Relaxed structures from a DFT study of the aqueous equilibrium [La(C6H6O7)(H2O)7]⁺ ⇌ [La(C6H5O7)(H2O)6] + H2O + H⁺; ligand, in any protonation state: citrate

They can include metastable forms and fragments. Learned potentials proposed many of the starting structures.

A dissolved species (6 C, 20 H, 1 La and 14 O atoms, charge +1, singlet), relaxed in B3LYP-D4 in a continuum of water:
41
pbc="F F F"
La -0.929 -1.017 -0.681
O 3.785 1.96 0.441
C 2.507 1.368 0.642
C 2.64 0.213 1.682
C 1.373 -0.629 1.796
O 1.125 -1.415 0.826
O 0.596 -0.478 2.777
C 1.556 2.447 1.203
C 0.831 3.282 0.167
O -0.5 3.222 0.147
O 1.41 4.034 -0.602
C 2.019 0.768 -0.703
O 0.779 0.824 -0.947
O 2.877 0.236 -1.442
H 2.9 0.659 2.652
H 3.463 -0.436 1.349
H 2.168 3.136 1.804
H 0.834 1.989 1.884
O -3.574 -1.13 -0.506
O -1.54 -2.044 1.769
O -1.869 -1.848 -3.024
O -1.947 1.129 -1.865
O -1.472 0.954 1.225
O -0.925 -3.678 -0.681
O 1.063 -1.767 -2.309
H 4.253 1.404 -0.206
H -0.855 2.45 0.67
H -4.009 -0.285 -0.311
H -3.923 -1.75 0.154
H -0.851 -1.587 2.309
H -2.389 -1.748 2.131
H -2.749 -1.518 -3.262
H -1.3 -1.623 -3.777
H -1.563 1.944 -1.499
H -2.907 1.255 -1.818
H -2.402 0.977 1.502
H -0.974 0.627 2
H -1.45 -4.111 -1.372
H -1.276 -4.012 0.159
H 1.413 -2.655 -2.14
H 1.812 -1.15 -2.141

A dissolved species (6 C, 18 H, 1 La and 13 O atoms, charge +1, singlet), relaxed in B3LYP-D4 in a continuum of water:
38
pbc="F F F"
La -1.345 0.005 -0.119
O 1.163 0.227 -0.68
C 2.101 0.107 0.394
C 2.542 -1.359 0.463
C 1.425 -2.355 0.647
O 0.225 -2.118 0.584
O 1.879 -3.582 0.875
C 3.306 1.021 0.102
C 2.913 2.482 -0.164
O 1.862 2.669 -0.876
O 3.633 3.398 0.28
C 1.442 0.51 1.756
O 0.181 0.669 1.762
O 2.185 0.625 2.748
H 3.274 -1.508 1.269
H 3.052 -1.628 -0.478
H 4.028 0.969 0.925
H 3.804 0.649 -0.809
O -1.707 -2.004 -1.837
O -0.89 2.642 -0.383
O -3.831 0.373 -1.042
O -1.083 0.755 -2.653
O -2.708 -1.834 1.208
O -2.786 1.327 1.658
H -4.121 -0.266 -1.713
H -3.594 -2.042 0.872
H -1.161 3.125 0.412
H -1.675 -2.883 -1.427
H -1.106 1.721 -2.738
H -2.271 1.529 2.456
H -4.554 0.407 -0.396
H -1.061 -2.042 -2.56
H 1.272 1.175 -0.997
H 0.076 2.807 -0.471
H -1.766 0.43 -3.261
H -2.246 -2.686 1.251
H 1.132 -4.206 0.959
H -3.59 0.89 1.981

A dissolved species (6 C, 16 H, 1 La and 12 O atoms, charge +1, singlet), relaxed in B3LYP-D4 in a continuum of water:
35
pbc="F F F"
La -1.269 0.267 0.961
O 0.221 -0.561 -1.03
C 1.525 -1.024 -0.644
C 1.403 -2.497 -0.233
C 0.451 -2.872 0.911
O -0.457 -2.052 1.279
O 0.594 -4.008 1.41
C 2.48 -0.91 -1.844
C 2.617 0.502 -2.355
O 3.78 0.746 -2.944
O 1.733 1.345 -2.268
C 2.064 -0.179 0.556
O 1.21 0.499 1.211
O 3.281 -0.238 0.809
H 1.06 -3.065 -1.115
H 2.401 -2.882 0.016
H 3.467 -1.317 -1.597
H 2.076 -1.509 -2.678
O -0.894 1.975 2.935
O -2.8 -0.394 -1.074
O -3.02 -0.75 2.669
O -0.703 2.416 -0.505
O -3.457 1.808 1.011
H 0.356 0.236 -1.582
H 3.789 1.655 -3.303
H 0.002 2.338 3.02
H -1.488 2.74 2.985
H -2.321 -0.596 -1.894
H -3.501 0.227 -1.329
H -3.96 -0.637 2.456
H -2.912 -1.697 2.854
H -0.772 3.272 -0.053
H 0.176 2.414 -0.918
H -3.682 2.183 1.877
H -3.45 2.565 0.404

A dissolved species (6 C, 20 H, 1 La and 14 O atoms, charge +1, singlet), relaxed in B3LYP-D4 in a continuum of water:
41
pbc="F F F"
La -0.199 -0.447 -1.374
O 0.001 1.6 3.903
C 0.264 1.085 2.591
C 1.642 1.609 2.115
C 1.934 1.414 0.629
O 1.833 0.239 0.143
O 2.233 2.422 -0.057
C 0.269 -0.443 2.704
C -1.05 -1.049 3.111
O -1.702 -0.453 4.101
O -1.518 -2.057 2.594
C -0.853 1.616 1.642
O -1.066 0.982 0.565
O -1.45 2.646 2.008
H 2.419 1.089 2.698
H 1.694 2.68 2.349
H 0.599 -0.887 1.764
H 1.003 -0.717 3.481
O -0.272 -2.59 0.187
O -2.254 1.265 -1.856
O -2.56 -1.636 -1.454
O 2.337 -0.865 -2.296
O -0.646 -0.243 -3.977
O 0.12 -2.778 -2.715
O 0.754 1.888 -2.261
H 1.411 2.17 -1.573
H 0.596 -2.97 0.394
H 1.076 -2.843 -2.874
H -2.194 1.591 -0.935
H -3.209 -1.258 -2.067
H -0.244 -0.946 -4.512
H 2.579 -0.343 -3.077
H -0.509 2.424 3.764
H -0.724 -2.48 1.057
H 1.265 1.777 -3.076
H -1.213 0.372 4.36
H -0.384 0.587 -4.404
H -2.591 -2.594 -1.598
H -1.972 2.011 -2.407
H -0.084 -3.517 -2.119
H 2.663 -0.353 -1.528

A dissolved species (6 C, 20 H, 1 La and 14 O atoms, charge +1, singlet), relaxed in B3LYP-D4 in a continuum of water:
41
pbc="F F F"
La -0.483 -0.594 -1.648
O 0.083 1.708 1.913
C 0.502 0.43 2.409
C 1.974 0.214 1.998
C 2.129 0.187 0.481
O 1.527 -0.758 -0.127
O 2.792 1.076 -0.108
C 0.332 0.396 3.942
C 0.934 1.567 4.696
O 0.776 2.774 4.157
O 1.494 1.448 5.773
C -0.411 -0.655 1.772
O -1.197 -0.24 0.863
O -0.313 -1.836 2.161
H 2.318 -0.749 2.405
H 2.587 1.017 2.431
H -0.746 0.413 4.177
H 0.749 -0.53 4.353
O -1.006 0.557 -3.985
O 1.713 0.617 -2.628
O -0.758 -2.928 -0.369
O -2.045 -2.159 -3.162
O -0.499 2.058 -1.241
O -3.024 0.165 -1.466
O 0.986 -2.33 -2.992
H -0.714 1.535 1.37
H 0.364 2.674 3.255
H -1.104 1.522 -3.965
H -1.804 0.227 -4.427
H 1.541 1.446 -3.1
H 2.217 0.87 -1.813
H -0.082 -3.584 -0.597
H -0.624 -2.73 0.589
H -2.971 -2.006 -2.911
H -1.904 -3.109 -3.022
H -1.303 2.35 -0.783
H 0.228 2.306 -0.647
H -3.245 0.479 -0.574
H -3.314 0.871 -2.064
H 0.55 -2.806 -3.716
H 1.751 -1.892 -3.398

A dissolved species (6 C, 18 H, 1 La and 13 O atoms, charge +1, singlet), relaxed in B3LYP-D4 in a continuum of water:
38
pbc="F F F"
La -0.569 -1.44 -1.052
O -0.022 3.522 1.745
C 0.539 2.388 1.098
C 1.91 2.114 1.731
C 1.886 2.026 3.237
O 2.651 2.63 3.968
O 0.954 1.194 3.71
C 0.684 2.717 -0.421
C 1.107 1.527 -1.274
O 0.181 0.846 -1.829
O 2.326 1.237 -1.36
C -0.437 1.19 1.222
O 0.013 0.04 0.954
O -1.632 1.458 1.495
H 2.607 2.915 1.457
H 2.314 1.166 1.345
H -0.292 3.083 -0.768
H 1.425 3.524 -0.512
O -2.794 -0.502 -0.005
O -2.462 -3.273 -1.316
O 0.263 -3.383 -2.633
O 2.093 -1.465 -1.101
O -1.857 -0.875 -3.274
O 0.004 -3.054 0.955
H -0.982 3.354 1.791
H 0.988 1.181 4.686
H -3.457 -0.139 -0.613
H -2.537 0.242 0.597
H -3.172 -3.238 -0.656
H -2.187 -4.203 -1.347
H 1.154 -3.276 -3.002
H -0.299 -3.632 -3.385
H 2.339 -0.512 -1.23
H 2.5 -1.727 -0.261
H -2.75 -1.243 -3.364
H -1.945 0.069 -3.479
H -0.551 -3.843 1.066
H 0.007 -2.619 1.823

A dissolved species (6 C, 16 H, 1 La and 12 O atoms, charge +1, singlet), relaxed in B3LYP-D4 in a continuum of water:
35
pbc="F F F"
La -0.865 -0.907 -1.017
O 0.061 1.051 0.466
C 1.476 0.993 0.711
C 1.8 1.755 2.006
C 1.105 1.189 3.217
O 0.047 0.573 3.171
O 1.727 1.451 4.359
C 2.187 1.672 -0.467
C 1.958 1.124 -1.881
O 0.965 0.355 -2.111
O 2.756 1.502 -2.766
C 1.944 -0.494 0.831
O 1.158 -1.383 0.377
O 3.06 -0.712 1.337
H 2.882 1.785 2.179
H 1.457 2.799 1.902
H 3.269 1.677 -0.276
H 1.869 2.728 -0.49
O -2.493 1.151 -1.237
O -1.776 -1.293 1.456
O -1.308 -1.229 -3.613
O -0.543 -3.512 -1.155
O -3.334 -1.908 -1.245
H -0.382 0.912 1.326
H 1.205 1.108 5.111
H -3.052 1.214 -2.028
H -2.067 2.019 -1.156
H -1.246 -0.903 2.171
H -2.692 -1.035 1.643
H -0.875 -0.6 -4.211
H -2.23 -1.276 -3.911
H 0.349 -3.848 -0.972
H -0.83 -3.97 -1.961
H -4.059 -1.292 -1.05
H -3.525 -2.696 -0.713

A dissolved species (6 C, 20 H, 1 La and 14 O atoms, charge +1, singlet), relaxed in B3LYP-D4 in a continuum of water:
41
pbc="F F F"
La 0.835 0.945 -1.101
O -1.482 -2.453 3.229
C -1.019 -1.744 2.071
C -1.282 -2.622 0.83
C -0.737 -2.076 -0.48
O -0.959 -0.829 -0.723
O -0.118 -2.817 -1.268
C -1.746 -0.379 2.101
C -3.167 -0.371 1.581
O -3.311 -0.308 0.262
O -4.153 -0.386 2.303
C 0.516 -1.466 2.239
O 0.855 -0.518 2.996
O 1.314 -2.203 1.602
H -0.844 -3.613 1.003
H -2.369 -2.765 0.715
H -1.762 -0.038 3.142
H -1.172 0.344 1.512
O 1.147 -1.005 -2.866
O 1.169 1.689 1.391
O 1.369 3.554 -1.106
O -1.311 2.349 -0.363
O -0.504 1.639 -3.256
O 2.678 -0.662 -0.144
O 2.926 1.502 -2.599
H -1.104 -3.347 3.226
H -2.412 -0.406 -0.191
H 2.064 -1.27 -3.032
H 0.722 -1.776 -2.406
H 1.103 0.94 2.033
H 2.023 2.111 1.57
H 1.588 3.947 -1.966
H 0.652 4.103 -0.751
H -2.162 1.885 -0.322
H -1.18 2.71 0.528
H -0.701 2.58 -3.384
H -0.159 1.328 -4.107
H 3.395 -0.198 0.316
H 2.278 -1.266 0.535
H 3.557 2.151 -2.249
H 3.464 0.741 -2.869

A dissolved species with 12 outer waters (6 C, 42 H, 1 La and 25 O atoms, charge +1, singlet), relaxed in B3LYP-D4 in a continuum of water:
74
pbc="F F F"
La -0.109 -0.336 -0.665
O 0.64 4.832 1.727
C 1.138 3.585 1.263
C 2.351 3.204 2.126
C 2.07 3.261 3.609
O 2.72 3.937 4.392
O 1.053 2.499 3.998
C 1.546 3.75 -0.235
C 1.934 2.445 -0.916
O 1.021 1.823 -1.566
O 3.099 2.004 -0.784
C 0.01 2.527 1.327
O 0.35 1.318 1.195
O -1.168 2.945 1.426
H 3.178 3.892 1.914
H 2.677 2.185 1.875
H 0.688 4.195 -0.757
H 2.391 4.452 -0.268
O -2.343 0.918 -0.016
O -2.018 -2.167 -0.837
O 0.798 -2.031 -2.55
O 2.496 -0.601 -0.199
O -1.081 0.123 -3.079
O -0.105 -1.681 1.558
H -0.332 4.77 1.663
H 0.881 2.585 4.993
H -2.866 1.327 -0.753
H -2.072 1.67 0.567
H -2.651 -1.993 -0.097
H -1.715 -3.105 -0.742
H 1.751 -2.277 -2.418
H 0.772 -1.493 -3.357
H 2.867 0.282 -0.446
H 2.789 -0.763 0.737
H -1.936 -0.338 -3.239
H -1.237 1.082 -3.2
H 0.431 -2.491 1.368
H 0.304 -1.238 2.334
O 0.539 2.595 6.567
H 1.108 3.229 7.033
H -0.366 2.898 6.745
O -0.974 -4.683 -0.743
H -1.489 -5.469 -0.506
H -0.791 -4.747 -1.723
O -3.622 2.216 -2.029
H -2.775 2.555 -2.402
H -3.978 1.627 -2.712
O -2.662 -3.765 -4.734
H -2.966 -2.989 -4.203
H -3.365 -4.426 -4.64
O -1.088 2.916 -2.836
H -0.283 2.654 -2.316
H -0.781 3.506 -3.539
O 3.39 -2.467 -1.946
H 3.633 -3.299 -1.513
H 3.216 -1.821 -1.216
O -3.613 -1.204 1.15
H -4.565 -1.187 0.975
H -3.27 -0.339 0.817
O 3.348 -1.019 2.325
H 3.555 -1.952 2.483
H 2.571 -0.824 2.902
O 1.241 -3.886 0.684
H 0.494 -4.25 0.15
H 1.873 -3.549 0.031
O 1.074 -0.358 3.71
H 1.024 0.619 3.733
H 0.971 -0.65 4.628
O -0.367 -4.461 -3.336
H -1.182 -4.245 -3.849
H 0.048 -3.59 -3.143
O -3.233 -1.581 -3.175
H -4.148 -1.295 -3.036
H -2.893 -1.854 -2.282

A dissolved species with 12 outer waters (6 C, 42 H, 1 La and 25 O atoms, charge +1, singlet), relaxed in B3LYP-D4 in a continuum of water:
74
pbc="F F F"
La -0.141 -0.363 -0.848
O 0.574 4.74 1.711
C 1.121 3.579 1.102
C 2.489 3.3 1.756
C 2.348 3.214 3.259
O 2.785 4.048 4.037
O 1.661 2.15 3.649
C 1.253 3.851 -0.425
C 1.617 2.628 -1.254
O 0.655 1.961 -1.772
O 2.823 2.305 -1.374
C 0.139 2.398 1.296
O 0.536 1.246 0.987
O -1.023 2.687 1.693
H 3.177 4.118 1.509
H 2.899 2.357 1.369
H 0.284 4.24 -0.767
H 2.019 4.629 -0.556
O -2.303 0.971 -0.054
O -2.017 -2.2 -0.335
O 0.399 -2.492 -2.353
O 2.477 -0.374 -1.345
O -1.427 -0.024 -3.14
O 0.686 -1.795 1.179
H -0.372 4.543 1.851
H 1.31 2.216 4.593
H -2.815 1.341 -0.817
H -2.027 1.713 0.529
H -2.53 -1.842 0.432
H -1.565 -3.003 0.021
H 1.153 -2.265 -2.955
H -0.373 -2.651 -2.947
H 2.766 0.574 -1.364
H 2.964 -0.831 -0.615
H -1.643 -0.901 -3.54
H -0.777 0.407 -3.75
H 0.286 -2.695 1.199
H 0.559 -1.398 2.083
O 3.402 -1.788 0.788
H 3.723 -2.67 0.548
H 2.445 -1.907 1.003
O -1.593 1.134 3.923
H -2.538 0.96 4.048
H -1.521 1.676 3.102
O -3.36 -0.877 1.653
H -2.814 -0.81 2.452
H -3.088 -0.102 1.105
O 0.492 -0.673 3.62
H -0.332 -0.143 3.726
H 1.185 0.007 3.574
O 1.172 -4.853 -1.198
H 0.909 -4.031 -1.683
H 0.938 -5.584 -1.79
O 2.573 -1.631 -3.744
H 3.302 -2.267 -3.795
H 2.722 -1.126 -2.907
O -1.855 -2.608 -3.926
H -1.961 -2.953 -4.824
H -2.651 -2.894 -3.406
O -3.84 -3.086 -2.173
H -4.065 -4.006 -1.97
H -3.233 -2.798 -1.446
O -0.527 -4.212 0.78
H -0.807 -4.913 1.386
H 0.077 -4.624 0.109
O -3.436 1.683 -2.404
H -4.312 1.303 -2.57
H -2.794 1.049 -2.807
O 0.616 1.256 -4.393
H 0.773 1.589 -3.475
H 0.387 2.041 -4.913
O 0.197 2.173 5.804
H -0.536 1.79 5.266
H 0.384 1.514 6.49

A dissolved species with 12 outer waters (6 C, 44 H, 1 La and 26 O atoms, charge +1, singlet), relaxed in B3LYP-D4 in a continuum of water:
77
pbc="F F F"
La -0.045 -1.075 -0.093
O 4.317 2.048 1.905
C 3.072 1.362 1.877
C 3.178 0.091 2.777
C 1.976 -0.836 2.651
O 1.867 -1.497 1.575
O 1.111 -0.88 3.573
C 1.989 2.304 2.442
C 1.341 3.236 1.439
O 0.026 3.132 1.271
O 1.959 4.098 0.831
C 2.787 0.917 0.42
O 1.577 0.93 0.032
O 3.757 0.555 -0.276
H 3.31 0.423 3.815
H 4.074 -0.46 2.457
H 2.473 2.934 3.202
H 1.22 1.724 2.957
O -2.707 -1.496 -0.09
O -0.884 -2.251 2.278
O -0.793 -1.999 -2.469
O -1.219 1.004 -1.223
O -0.879 0.716 1.851
O 0.223 -3.697 -0.394
O 2.196 -1.391 -1.59
H 4.899 1.606 1.262
H -0.345 2.251 1.589
H -3.124 -0.907 0.586
H -2.965 -2.4 0.148
H -0.228 -1.837 2.897
H -1.755 -1.931 2.56
H -1.61 -1.569 -2.787
H -0.13 -1.908 -3.191
H -0.594 1.703 -1.488
H -1.974 1.475 -0.784
H -1.864 0.625 1.92
H -0.516 0.365 2.682
H -0.364 -3.94 -1.127
H -0.044 -4.258 0.382
H 2.579 -2.298 -1.462
H 2.87 -0.749 -1.273
O -3.155 -0.394 -2.649
H -2.439 0.237 -2.42
H -3.272 -0.864 -1.794
O 1.186 0.764 5.765
H 1.17 0.177 4.97
H 0.313 0.654 6.17
O -1.217 4.026 -2.988
H -1.874 3.39 -3.31
H -0.433 3.482 -2.766
O -1.889 4.599 -0.326
H -1.643 4.473 -1.272
H -1.149 4.205 0.177
O 1.082 2.745 -1.946
H 1.281 3.531 -1.411
H 1.344 2.004 -1.351
O 1.4 -1.805 -4.125
H 1.547 -1.12 -4.793
H 1.823 -1.482 -3.289
O -3.539 0.437 1.63
H -4.226 0.503 2.309
H -3.643 1.216 1.022
O -5.019 1.665 -2.355
H -4.439 0.9 -2.581
H -5.022 2.224 -3.147
O -3.398 2.32 -0.231
H -2.997 3.224 -0.232
H -4.01 2.256 -1.003
O 2.497 -4.349 -4.085
H 1.814 -4.992 -4.332
H 2.083 -3.466 -4.229
O 2.835 -4.016 -1.335
H 2.731 -4.241 -2.289
H 1.927 -4.083 -0.964
O -0.45 -4.91 1.916
H -1.269 -5.428 1.92
H -0.71 -4.003 2.21

A dissolved species with 12 outer waters (6 C, 44 H, 1 La and 26 O atoms, charge +1, singlet), relaxed in B3LYP-D4 in a continuum of water:
77
pbc="F F F"
La -0.14 -1.259 -0.331
O 4.965 1.354 0.221
C 3.681 0.867 0.59
C 3.858 -0.385 1.504
C 2.543 -1.111 1.772
O 2.082 -1.82 0.821
O 1.942 -0.942 2.867
C 2.954 1.975 1.38
C 2.141 2.943 0.551
O 0.835 2.971 0.758
O 2.647 3.72 -0.253
C 2.928 0.441 -0.696
O 1.668 0.589 -0.714
O 3.607 -0.052 -1.621
H 4.317 -0.052 2.445
H 4.542 -1.073 0.988
H 3.726 2.56 1.902
H 2.315 1.529 2.148
O -2.643 -1.924 0.211
O -0.46 -2.182 2.214
O -1.457 -1.898 -2.591
O -1.602 0.841 -1.134
O -0.181 0.746 1.631
O -0.028 -3.906 -0.45
O 1.606 -1.852 -2.35
H 5.256 0.824 -0.542
H 0.476 2.123 1.186
H -3.281 -1.516 -0.407
H -2.905 -1.637 1.116
H 0.339 -1.793 2.646
H -1.256 -1.769 2.619
H -2.358 -1.505 -2.555
H -0.99 -1.436 -3.331
H -1.02 1.28 -1.805
H -1.996 1.569 -0.596
H -1.048 0.997 2.049
H 0.367 0.355 2.336
H -0.663 -4.277 -1.113
H -0.204 -4.372 0.405
H 1.937 -2.779 -2.271
H 2.392 -1.274 -2.217
O -2.563 1.576 2.548
H -2.781 2.112 1.749
H -2.526 2.201 3.311
O -2.857 2.892 0.173
H -3.716 3.094 -0.229
H -2.273 3.675 -0.011
O -0.42 -4.881 2.07
H -1.303 -5.248 2.231
H -0.494 -3.918 2.287
O 2.331 -4.419 -1.73
H 2.183 -5.12 -2.383
H 1.501 -4.384 -1.194
O -1.021 4.852 -0.213
H -0.614 4.867 -1.103
H -0.36 4.337 0.293
O -2.924 -1.084 2.801
H -3.594 -1.348 3.449
H -2.914 -0.095 2.784
O 0.853 4.409 -2.306
H 1.264 4.994 -2.961
H 1.533 4.276 -1.605
O 0.334 1.731 -2.817
H 0.935 1.336 -2.143
H 0.502 2.7 -2.766
O -2.444 3.334 4.659
H -3.153 3.215 5.311
H -1.625 3.262 5.175
O -1.732 -4.597 -2.463
H -1.281 -5.064 -3.182
H -1.666 -3.637 -2.691
O -3.763 -0.54 -1.972
H -3.092 0.158 -1.767
H -4.455 -0.124 -2.506
O 0.19 -0.619 -4.371
H 0.839 -1.104 -3.812
H 0.211 0.289 -4
